Computed values

(2×2) phase of fcc-site O on Ir(111) at 1/4 ML coverage, O atom (in C4O4W; bonded to C; O-C 1.15 Å; one of 3 alike) of reacted W(CO)6 (split into C4O4W (on Ir and O) and 2 × CO (on Ir)), surface concentration Γ = 0.98 nm⁻²
functional: r²SCAN+rVV10
remark: other products may be lower
Δz above the uppermost heavy atom of the adsorbate-free surface: 2.8 angstrom

atomic Cl adsorbed on hydroxylated α-Al2O3(1-102), with 4.1 terminal OH and 4.1 bridging OH per nm², at an adsorbate coverage of 0.82 per square nanometre
functional: rev-vdW-DF2//r²SCAN+rVV10
remark: not checked against measurements
adsorbate binding energy Eb (more negative = stronger binding): -1.42 eV
adsorption energy relative to ½ Cl₂: -0.01 eV

gas-phase reaction AsH2(NHMe) → AsH + MeNH2
functional: transition-state theory on PBE0-D3(BJ)
remark: not checked against measurements; the products need a change of spin
log10 k_uni (s⁻¹) in the high-pressure limit at 200 °C: -7.0
log10 k_uni (s⁻¹) in the high-pressure limit at 300 °C: -3.4
log10 k_uni (s⁻¹) in the high-pressure limit at 400 °C: -0.9

clean cubic TaN(100) in a distorted geometry, N atom (bonded to 2 C and Hf, and to Ta of the surface; one of 3 alike) of intact adsorbed HfCp(NMe2)3, surface concentration Γ = 0.65 nm⁻²
functional: RPBE ΔSCF on r²SCAN+rVV10 geometries
remark: not checked against measurements; the thin slab distorts; the surface is metastable, as it has a lower form; the slab is probably too thin, so it may be 0.4 eV off; a bond of the surface opens
N 1s core-level shift relative to N bonded to 2 C and Hf in gas-phase HfCp(NMe2)3, with the work function of the adsorbate-free surface added: -0.72 eV

a-Si₃N₄ surface bearing 4.3 NH₂ groups and 4.3 NH groups per nm², reaction N-H* + HfCp(NMe2)3 → N-Hf(C5H5)(NMe2)2* + HNMe2 (HfCp(NMe2)3 = (cyclopentadienyl)tris(dimethylamido)hafnium) at a full inhibitor layer of acetic acid (bound by AcOH + NH2* → C2H3O2* + NH3; 4.3 per nm²), less one molecule per cell,, lateral cell area 1.16 nm², under 10 Pa of gas
functional: transition-state theory on r²SCAN+rVV10
remark: not checked against measurements; its edge-sharing tetrahedra may be unusually reactive; one patch of a glass that a learned potential made; the slab has a lower form; with estimated vibrations
log10 of net reaction events per site per second at 150 °C, disregarding competing reactions: -11.2
log10 of net reaction events per site per second at 250 °C, disregarding competing reactions: -10.0
log10 of net reaction events per site per second at 350 °C, disregarding competing reactions: -9.2

an O vacancy with added H near the interface of SiO2 on 4H-SiC(11-20), 0.6 Å into the amorphous SiO2 from interface 1
functional: DFT-r2SCAN
remark: one site in one model; the passivant doesn't stay bonded at the defect; this method missed its lab check
O-H bond length, charge state +1: 1.009 angstrom
ωe of the O-H stretch, charge state +1: 2879 cm^-1
anharmonic O-H stretch wavenumber, charge state +1: 2397 cm^-1
harmonic ν̃(O–D) for defect charge +1: 2096 cm^-1
anharmonic O-D stretch wavenumber at charge state +1: 1853 cm^-1

La substituting for Hf paired with an O vacancy at the 180° domain wall on (110) in polar orthorhombic (Pca2₁) Hf₀.₅Zr₀.₅O₂, opposite tetragonal pattern in the two domains, no polar-layer offset, cation species alternating plane by plane along [001], defect complex of charge +1 at fractional coordinates (0, 0, 0) and (0.25, -0.25, 0.25) of the nonpolar parent phase, 3-fold oxygen site, one complex per 74 Å² of wall
functional: PBEsol on r²SCAN+rVV10 geometries
remark: not checked against measurements; the defect changes its form as the wall passes; a layer can be half reversed, so the wall's places are only nominal; uncorrected for its images' field, which can attract the wall
defect–domain-wall binding energy (positive = attractive): 1.002 eV

O⁻ production by DEA to gas-phase MoOBr₃ with MoBr₃ as the neutral fragment
functional: CCSD(T)//ωB97X-D3(BJ)
remark: not checked against measurements; some of this molecule's thresholds have a large triples correction
0 K thermochemical threshold energy: 4.82 eV

α-Ga, a < c < b
functional: PBEsol + Boltzmann transport with electron-phonon scattering
remark: the phonons aren't converged
phonon-limited electrical resistivity along a at 295 K: 6.74 μΩ·cm
b-axis phonon-limited resistivity at 295 K: 43.9 μΩ·cm
ρc(295 K), phonon-limited: 16.0 μΩ·cm
phonon-limited electrical resistivity at 295 K from the direction-averaged conductivity: 12.8 μΩ·cm
carrier mean free path of the electrons at 295 K, as the ρλ product over the electron-phonon resistivity: 12.3 nm

Al-terminated Al₃Ta(110) surface with one Al atom at 4.0 Å depth replaced by In
functional: BEEF-vdW on rescaled rev-vdW-DF2 geometries
remark: the same calculation in rev-vdW-DF2 missed its lab check on pure metals
substitution energy E_sub with InH₃ gas minus 3/2 H₂ as the In reservoir and solid Al as the Al reservoir: -0.57 eV

amorphous indium gallium oxide with an atomic In:Ga ratio of 1:5, O atom (bonded to 2 In and 1 Ga; 3.16 Å from the defect) at an O vacancy (charge +2; the missing O was bonded to 2 In and 2 Ga; nearest metals Ga at 2.0 Å, In at 2.4 Å, In at 3.0 Å, Ga at 3.1 Å and In at 3.3 Å)
functional: LAK on r²SCAN geometries
remark: such values missed their lab check; a learned potential made the glass; includes a lasting rearrangement of the glass
oxygen-17 quadrupolar coupling C_Q: 4.37 MHz

bare Cu(111), reaction HfCl4 → HfCl3* + Cl* at a full inhibitor layer of 1,3-dimethylimidazol-2-ylidene (bound by IMe → C5H7N2* + ½ H2; 3.4 per nm²), less one molecule per cell,, 1.48 nm² cell, gas at 10 Pa
functional: transition-state theory on optB88-vdW//r²SCAN+rVV10
remark: not checked against measurements; the inhibitors move aside, over an unknown barrier; the product can fall back, so it assumes a further step that takes 1 s; with estimated vibrations
log10 of net reaction events per site per second at 150 °C, disregarding competing reactions: -2.9
log10 of net reaction events per site per second at 250 °C, disregarding competing reactions: -4.7
log10 of net reaction events per site per second at 350 °C, disregarding competing reactions: -5.9

a-SiO₂ slab with 4.1 surface OH per nm², tetraisopropoxohafnium adsorbed, lateral cell area: 1.45 nm²
functional: rev-vdW-DF2//r²SCAN+rVV10
remark: not checked against measurements; one patch of a glass that a learned potential made; the slab has a lower form
adsorption energy for molecular (undissociated) adsorption, negative if favorable: -1.48 eV

Cu₂O(100) with 5.6 bridging OH per 100 Å² (model for the native oxide on copper), reaction C4H9S* → C4H8 + SH* at a full inhibitor layer of butanethiol (bound by BuSH + OH* → C4H9S* + H2O; 5.6 per nm²), lateral cell area: 1.43 nm²
functional: transition-state theory on optB88-vdW//r²SCAN+rVV10
remark: r2SCAN+rVV10 missed its lab check on layers' densities and losses
log10 of net reaction events per site per second at 150 °C, disregarding competing reactions: -15.3
log10 of net reaction events per site per second at 250 °C, disregarding competing reactions: -9.9
log10 of net reaction events per site per second at 350 °C, disregarding competing reactions: -6.2
log10 of net reaction events per site per second at 450 °C, disregarding competing reactions: -3.5

Si(100) (2×1) surface with two H per dimer, one on each dimer atom, reaction Si-H* + B2H6 → Si-B2H5* + H2 (ligand exchange on a hydrogen-ended surface), 1.18 nm² slab cell
functional: HSE06-D3(BJ)//r²SCAN+rVV10
remark: not checked against measurements
E_ads before reaction (negative = bound): -0.26 eV

F-43m SiGe host with boron incorporated at 3.12% of the germanium lattice positions (7.3×10²⁰ cm⁻³), chemically ordered alloy, periodic neutral impurities, r2SCAN lattice of the undoped host, spin-orbit coupling neglected
functional: DFT-r2SCAN
remark: not checked against measurements
L-valley offset from the conduction band edge in the undoped material: 0.421 eV
doping shift ΔEL − ΔEc of the CB valley at L relative to the band edge: -0.014 eV

pre-reaction complex of the gas-phase reaction MoOF₄ + Si(NH₂)₄ → Mo(NHSi(NH₂)₃)(OH)F₄, singlet; second reactant: a molecular model of an amino group; surface modeled: silicon nitride
functional: ωB97M-V//ωB97X-D3(BJ)
remark: not checked against measurements
relative enthalpy at 298 K (vs. separated reactants): -67.4 kJ mol⁻¹

bare Ru(0001) surface, reaction HfI4 → HfI3* + I* at a full inhibitor layer of acetylacetone (enol) (bound by Hacac → C5H7O2* + ½ H2; 2.5 per nm²), less one molecule per cell,, lateral cell area: 1.57 nm²
functional: r²SCAN+rVV10
remark: not checked against measurements; the inhibitors move aside, over an unknown barrier
reaction energy from the separated reactants to the adsorbed products: -3.96 eV

InGaZnO₄ with an amorphous structure, O atom (bonded to 1 In, 1 Ga and 2 Zn; 3.59 Å from the defect) at an O vacancy (charge +2; the missing O was bonded to 1 In and 3 Zn; nearest metals Zn at 2.0 Å, Zn at 2.1 Å, In at 2.3 Å, Zn at 2.6 Å and In at 3.2 Å)
functional: LAK on r²SCAN geometries
remark: such values missed their lab check; a learned potential made the glass
oxygen-17 quadrupolar coupling C_Q: -2.73 MHz

gas-phase dissociation MgH(OiPr)⁻ → MgH + OiPr⁻
functional: ωB97M-V//ωB97X-D3(BJ)
remark: not checked against measurements
energy change on dissociation at 0 K: 2.63 eV

AlI on the (110) surface of molybdenum
functional: rev-vdW-DF2
shortest adsorbate-to-substrate Al–Mo bond distance: 2.56 angstrom
shortest adsorbate-to-substrate I–Mo bond distance: 2.84 angstrom
length of the Al–I bond in the adsorbed state: 3.04 angstrom

gas-phase dissociative ionization e⁻ + CrO2HEt → CrO2Et + H⁺ + 2 e⁻
functional: ωB97M-V//ωB97X-D3(BJ)
remark: not checked against measurements; unsure, as CCSD(T) disagrees; the double hybrid and the other functionals disagree
0 K thermochemical threshold energy: 15.51 eV

amorphous phase of In-Ga-Zn-O with 1:1:4 cation stoichiometry, 48 Zn atoms, defect-free, melt-quenched sample 2
functional: DFT-r2SCAN
remark: not checked against measurements; a learned potential made the glass
σ of the initial-state Zn 1s CLS over atoms: 0.25 eV
minimum initial-state ΔBE(Zn 1s) referenced to the average BE: -0.47 eV
maximum initial-state Zn 1s binding-energy shift relative to the mean over these atoms: 0.55 eV

the gas-phase dissociation Ru(MeCp)(NH2)⁻ → Ru(MeCp)⁻ + NH2
functional: ωB97M-V//ωB97X-D3(BJ)
remark: not checked against measurements; a ground state's spin is unsure
energy change on dissociation at 0 K: 3.77 eV

CuAu-I ordered In₀.₅Ga₀.₅As, oxygen dopant on an arsenic site (OAs), mostly random alloy modeled as a (001) monolayer superlattice of In and Ga, +1 charge state, Cs point symmetry
functional: HSE06 at r²SCAN's lattice
defect bond length d_O-Ga from a single-k-point calculation in the 64-site supercell: 1.938 angstrom

IrSi in No. 62
functional: DFT-r2SCAN
remark: not checked against measurements
area-normalised bulk conductance in the ballistic limit ([101̄] direction, 300 K): 0.259 ×10¹⁵ S/m²

the gas-phase dissociative electron attachment e⁻ + MgH(NEtMe) → Mg(NEtMe)⁻ + H
functional: ωB97M-V//ωB97X-D3(BJ)
remark: not checked against measurements
0 K thermochemical threshold energy: 1.94 eV

intralayer Ti interstitial in free-standing monolayer 2H-WSe₂
functional: rev-vdW-DF2
remark: the same atoms are lower as another defect; such values missed their lab check
(+/0) donor level above the valence band: -0.02 eV
(+/0) donor level below the conduction band: 1.62 eV
CTL (+1/0) w.r.t. vacuum: -5.33 eV
(0/−) acceptor level above the valence band: 1.64 eV
(0/−) acceptor level below the conduction band: -0.04 eV
CTL (0/-1) w.r.t. vacuum: -3.67 eV

wurtzite CoO(0001) with 5.7 bridging OH per nm² (a model of cobalt's native oxide) versus amorphous SiO2 with 4.1 OH per nm², initial uptake of tricarbonyl(trimethylenemethane)ruthenium after the inhibitor acetylacetone (enol) (100 Pa; a full layer wherever it stays), precursor supplied at 10 Pa
functional: transition-state theory on r²SCAN+rVV10 (no better than guessing on published processes)
remark: this method missed its lab check on sticking probabilities; first steps on ideal surfaces, not a film's selectivity; one patch of a glass that a learned potential made; the reference surface relaxed to a lower form; the slab has a lower form; this approach missed its lab check on selectivity; uptake on oxidised Co is rough
log10(rate on oxidised Co / rate on SiO₂) at 150 °C: -18.8

fragmentation of Ni(111)-bound SiN(C(CH₃)(NCH₃))(CH₃) into adsorbed atomic silicon and adsorbed N,N'-dimethylacetamidinate (Me-amd), Me-amd: N,N'-dimethylacetamidinate
functional: harmonic transition-state theory on rev-vdW-DF2
remark: this method missed its lab check on barriers
log10 of the rate constant of the forward reaction in s⁻¹ at 200 °C: 9.1
log10 of the rate constant of the forward reaction in s⁻¹ at 300 °C: 9.6
log10 of the rate constant of the forward reaction in s⁻¹ at 400 °C: 10.0
log10 kb (s⁻¹ per site, unit coverages) at 300 °C: 10.5

Ti(N(CH₃)₂)(NH₂) adsorbed on the N/Ti-terminated TiN(100) surface
functional: optB88-vdW//rev-vdW-DF2
remark: the same calculation in rev-vdW-DF2 missed its lab check
E_f (vs. Ti(s), CH₄(g), NH₃(g), H₂(g)): -0.35 eV

RuCl₂(CO)₂(ads) → RuCl₂(CO)(ads) + CO(ads) on RuAl(100) with Al termination
functional: optB88-vdW//rev-vdW-DF2
remark: this method puts whole depositions too far uphill
reaction energy relative to isolated adsorbed species, without coadsorbate interactions: 0.69 eV